Calculated properties

With r2SCAN+rVV10, we obtain for a slab model of the orthorhombic Pca21 Hf0.5Zr0.5O2 (101) surface (free-standing, 8 cation layers) (P ∥ c, alternating Hf/Zr planes, 3 NH3(ads)/37 Å² on each face) (remark: not checked against measurements; includes the effect of the field from its faces' net charge; it may have no barrier to the lower form; only metastable) an excess stress per surface in the direction of the 5.04 Å cell edge (positive values tensile) of -2.80 N/m, an excess stress per surface transverse to the 5.04 Å cell edge (positive values tensile) of -0.25 N/m and an absolute excess shear stress per surface along the 5.04 Å lattice vector of 0.41 N/m.